First-principles data

r²SCAN+rVV10 gives the band of the torsion of CH3 bonded to three Mo (one mode per cell) at the reacting site after the step GaMe3 → GaMe2* + Me* on clean Mo(110) surface (cell area 1.1 nm²) (remark: such values missed their lab check in r2SCAN+rVV10; the product may have lower forms) a harmonic normal-mode frequency of 447 1/cm and a harmonic freq. (deuterated, H → D) of 318 1/cm. r²SCAN ΔSCF on r²SCAN+rVV10 geometries gives a C atom (bonded to 2 H and 2 C; C-C 1.52 Å) of intact adsorbed BuSH on bare W(110) (coverage 0.88 per nm²) (remark: its lab check passed, but had no case like this; at best metastable, as a reacted form is lower; the hole is probably overscreened in this small cell; a charge-transfer final state, so the main line may lie higher) a C 1s binding energy (referenced to the Fermi level, calibrated to one measured line) of 285.05 eV. LAK on r²SCAN geometries predicts that β-Ga2O3 (C2/m) with P on 8.33% of the Ga sites (3.2×10²¹ cm⁻³) (periodic array of neutral dopants, site beside 4 O, at the undoped r2SCAN lattice, site symmetry m, no spin-orbit coupling) (remark: not checked against measurements; another form is close in energy, and other methods may prefer it) has a conduction electron group velocity as a fraction of the undoped band's at the filling level for one electron per dopant atom, corrected for folding by the dopant superlattice of 0.92, a conduction-band spectral weight after unfolding, at the energy one electron per impurity atom would reach of 81 %, a contribution of phosphorus orbitals to the conduction band at the hypothetical Fermi surface for one electron per dopant of 2.9 % and a fraction of the conduction band on the replaced host atom prior to doping, at the filling level for one electron per dopant of 3.8 %. HSE06 ΔSCF on r²SCAN+rVV10 geometries predicts that a surface F atom (bonded to Hf; 0.4 Å below the adsorbate-free surface's top heavy atom) beside intact adsorbed AlMe2Cl on surface-fluorinated (-111)-oriented monoclinic HfO2 (fluorine areal density 18.3 nm⁻²) (0.76 nm⁻² coverage) (remark: its lab check passed, but had no case like this; the surface is metastable, as it has a lower form; a bond of the surface opens) has a BE(F 1s) relative to E_vac of the surface prior to adsorption (single-line experimental calibration) of 691.12 eV. RPBE predicts that a single Mo adatom on bare C54-TiSi2(001) (remark: the same calculation in r2SCAN+rVV10 missed its lab check on barriers; the adatom is metastable, as it's lower once it enters or rearranges the surface; it may sink or react before it hops; probably depends on the cell's size; the thin slab distorts; the surface is metastable, as it has a lower form) has a lowest-barrier direction's hop activation energy of 0.211 eV. r2SCAN gives an O atom (bonded to 3 In; 2.85 Å from the defect) at an O vacancy (charge +2; the missing O was bonded to 3 In and 1 Ga; nearest metals Ga at 2.0 Å, In at 2.3 Å, In at 2.4 Å, In at 2.9 Å and In at 3.5 Å) in a-In–Ga–Zn–O with cation ratio In:Ga:Zn = 10:1:1 (remark: such values missed their lab check; a learned potential made the glass; includes a lasting rearrangement of the glass) a ¹⁷O quadrupole coupling constant (C_Q) of 5.55 MHz and an asymmetry parameter η of the electric field gradient tensor of 0.46. r2SCAN gives an O atom (bonded to 2 In and 2 Zn; to 2 In and 1 Zn without the defect; 2.96 Å from the defect) at two interstitial H from a split H2 (charge 0; as one H on metal and a hydroxyl; the metals nearest to either H are Zn at 1.6 Å, Zn at 1.7 Å, In at 2.6 Å, Zn at 2.6 Å and In at 2.6 Å) in amorphous In-Zn oxide (In:Zn = 2:1) (remark: not checked against measurements; a learned potential made the glass; with the core hole its sign may differ) an initial-state contribution to the O 1s binding energy shift from the average over O atoms in the defect-free film of -0.41 eV and a defect-induced initial-state shift in the O 1s binding energy of the same atom of 0.00 eV. r²SCAN on HSE06 geometries gives a Zr–N defect pair (Zr_Al–N_i) in w-AlN (charge +1, spin 1/2, about C1 symmetry, nucleus: N with 1 N at 1.34 Å, 1 Al at 1.79 Å and 1 Zr at 2.06 Å, part of the defect and with the most spin) an e²Qq/h (¹⁴N) of -4.09 MHz and a net unpaired spin inside the atomic Voronoi polyhedron of 0.565 electrons. r²SCAN+rVV10//rev-vdW-DF2 predicts that IrF* + H* -> Ir* + HF* on iridium(100) (remark: the same calculation in rev-vdW-DF2 missed its lab check; the saddle is only one stage's, and another may be higher; DFT didn't follow the whole path; the top lies below the separated reactants or products) has an activation barrier from reactants adsorbed at infinite separation of 1.57 eV. harmonic transition-state theory on rev-vdW-DF2 gives CH3NCH2* dissociation into CH3N* and CH2* on the Co/Si-terminated CoSi2(110) surface (remark: this method missed its lab check on barriers) a log10 k_fwd (s⁻¹) at 200 °C of 4.8, a log10 k_fwd (s⁻¹) at 300 °C of 6.2, a log10 k_fwd (s⁻¹) at 400 °C of 7.3, a common logarithm of the rate constant of the back reaction in s⁻¹ per site, at 300 °C and unit coverages of -1.3 and a reactive sticking coefficient at 300 °C (log10) of 0.0. rev-vdW-DF2 gives the reaction Ni(EtCp)2* → Ni(cyclo[C(CHCH3)CHCHCHCH])(EtCp)* + H* on Ni/Si-terminated NiSi(111) precovered with 2.6 H per nm² (surface cell area 1.54 nm²) a dTS(C-H), breaking bond of 1.67 Å, a TS imaginary mode frequency with a frozen slab (absolute value) of 586 1/cm, a Bader charge on the adsorbate in the transition state (net) of -0.77 e and a zero-point energy correction to the forward activation energy of -0.17 eV. PBEsol predicts that a 6-atom Nb cluster on bare Si(100), with buckled dimers (p(2×2)) (lowest form found, unreacted with the surface) (remark: the same calculation in r2SCAN+rVV10 missed its lab check; an atom lies within the surface; rests on an intact structure that is metastable against reacting with the surface; the program warned about an electronic state; the flat form isn't level) has an average binding energy per atom of the supported cluster, free-atom reference (positive = bound) of 7.12 eV.